PET-MAD-S 1.6 (machine-learned potential) run on NbSbF(112̄0) [R3m], 6.1 Å thick finished: specific surface energy = 0.37 J m-2
r2SCAN meta-GGA run on rock-salt LiH(001), 4.0 Å thick finished: specific surface energy = 0.38 J m-2
r2SCAN meta-GGA run on Hf₂Ni₃Si₄(110) [Cmce], 4.8 Å thick finished: specific surface energy = 2.04 J m-2
SevenNet-l3i5 (machine-learned potential) run on TiTaC₂(112̄0) [R3̄m], 6.2 Å thick finished: specific surface energy = 2.91 J m-2
PET-OMat-S (machine-learned potential) run on AgAl₅(001) [P2/m], 6.9 Å thick finished: specific surface energy = 0.74 J m-2
PET-OMAD-S+D3(BJ) (machine-learned potential) run on AlBN₂(010) [Pmc2₁], 10.0 Å thick finished: specific surface energy = 3.25 J m-2
r2SCAN meta-GGA run on MgSc₂Ga₂(100) [P4/mbm], 3.6 Å thick finished: specific surface energy = 1.52 J m-2
DFT (PBE) run on AgAlSSe(010) [Cc], 4.2 Å thick finished: specific surface energy = 0.27 J m-2
DFT (PBE) run on ZrOSe(100) [P4/nmm], 9.1 Å thick (remark: doubtful: it includes the strain energy of another functional's geometry) finished: specific surface energy = 0.77 J m-2
DFT (PBEsol) run on CoAuAs2S2 [P21], (100) surface, 11.8 Å film (remark: doubtful: it includes the strain energy of another functional's geometry) finished: specific surface energy = 0.82 J m-2
PET-OMat-S (machine-learned potential) run on gamma-LiFeO2 [I41/amd], (001) surface, 8.4 Å film (remark: not the ground state) finished: specific surface energy = 0.85 J m-2
PW91 run on cubic SrF2 [Fm-3m], (110) surface, 10.4 Å film (remark: doubtful: it includes the strain energy of another functional's geometry) finished: specific surface energy = 0.53 J m-2 [experimental value: SrF2 (fluorite, Fm-3m): surface energy 0.42 J/m² (controlled cleavage)]
DFT (PBEsol) run on rock-salt TiN(001), 14.9 Å thick (remark: doubtful: it includes the strain energy of another functional's geometry) finished: specific surface energy = 1.54 J m-2
r2SCAN meta-GGA run on NbMoN2 [P3m1], (11-20) surface, 4.4 Å film finished: specific surface energy = 2.72 J m-2
r2SCAN meta-GGA run on MnP-type PtSi(010), 5.4 Å thick (remark: doubtful: it includes the strain energy of another functional's geometry) finished: specific surface energy = 1.58 J m-2
DFT (PBEsol) run on alpha-Ga2O3 [R-3c], (0001) surface, 6.7 Å film finished: specific surface energy = 1.02 J m-2
PBE+D3(BJ) run on LaAgOS(100) [P4/nmm], 16.4 Å thick (remark: doubtful: it includes the strain energy of another functional's geometry) finished: specific surface energy = 1.13 J m-2
PET-MAD-S 1.6+D3(BJ) (machine-learned potential) run on zinc-blende AlAs(110) [F4̄3m], 18.2 Å thick finished: specific surface energy = 1.00 J m-2
DFT (PBEsol) run on α-PbO2-type SnO₂(001) [Pbcn], 5.3 Å thick finished: specific surface energy = 1.41 J m-2
DFT (PBE) run on beta-Sn-type InSb(100), 14.9 Å thick finished: specific surface energy = 0.34 J m-2
DFT (PBEsol) run on WC-type TaN(112̄0), 7.3 Å thick finished: specific surface energy = 3.45 J m-2
MEAM (force field) run on NiPt(112̄0) [P6̄m2], 5.4 Å thick finished: specific surface energy = 2.04 J m-2
PET-MAD-S 1.6 (machine-learned potential) run on α-V₂O₅(010) [Pmmn], 11.6 Å thick finished: specific surface energy = 0.73 J m-2
r2SCAN+rVV10 run on PtNiAl3 [P3m1], (11-20) surface, 8.3 Å film finished: specific surface energy = 1.90 J m-2
r2SCAN meta-GGA run on MnZnS2 [P3m1], (11-20) surface, 3.8 Å film (remark: not the ground state) finished: specific surface energy = 0.45 J m-2
MACE-MPA-0 (machine-learned potential) run on CuAl₆(100) [C2/m], 11.2 Å thick finished: specific surface energy = 0.80 J m-2
DFT (PBEsol) run on LaIrP [I41md], (110) surface, 7.3 Å film finished: specific surface energy = 1.24 J m-2
DFT (PBEsol) run on Sc₄InN₅(110) [I4/mmm], 9.0 Å thick finished: specific surface energy = 1.20 J m-2
DFT (PBEsol) run on Mn₂CoPd(110) [P4/mmm], 8.3 Å thick finished: specific surface energy = 2.17 J m-2
r2SCAN meta-GGA run on hcp Cu(0001), 6.2 Å thick (remark: doubtful: it includes the strain energy of another functional's geometry) finished: specific surface energy = 1.56 J m-2 [experimental value: Cu (Fm-3m): mean surface energy 1.65 J/m² (solid-vapour)]
DFT (PBE) run on orthorhombic NaTaO3 [Pnma], (001) surface, 5.5 Å film finished: specific surface energy = 0.85 J m-2
PET-OMat-S (machine-learned potential) run on CdMnS₂(112̄0) [R3m], 4.1 Å thick (remark: not the ground state) finished: specific surface energy = 0.35 J m-2